Calculations on the (01-15) surface of SrLaAlGeO6 (R3) with r2SCAN yield a surface energy γ of 1.31 J m⁻².
With r2SCAN, we obtain for a (100)-oriented surface of K<sub>3</sub>BiS<sub>3</sub> (No. 198) a surface energy γ of 0.27 J m⁻².
With r2SCAN+rVV10, we obtain for a (01-14)-oriented surface of BaAg<sub>2</sub>GeS<sub>4</sub> (No. 152) a surface energy γ of 0.58 J m⁻².
With r2SCAN, we obtain for a (0001)-oriented surface of Au<sub>2</sub>Ti<sub>6</sub>N<sub>5</sub> (No. 166) a surface energy γ of 0.95 J m⁻².
With r2SCAN, we obtain for the (01-11) surface of NaTi2O3 (P-3m1) a surface energy γ of 1.08 J m⁻².
Calculations on a (001)-oriented surface of LuTa<sub>4</sub>Re<sub>3</sub>Os<sub>2</sub> (No. 123) with r2SCAN yield a surface energy γ of 2.23 J m⁻².
With r2SCAN, we obtain for a (001)-oriented surface of Na<sub>22</sub>Ge<sub>4</sub>S<sub>9</sub> (No. 1) a surface energy γ of 0.15 J m⁻².
With r2SCAN+rVV10, we obtain for a (10-16)-oriented surface of BAs (No. 186) a surface energy γ of 1.85 J m⁻².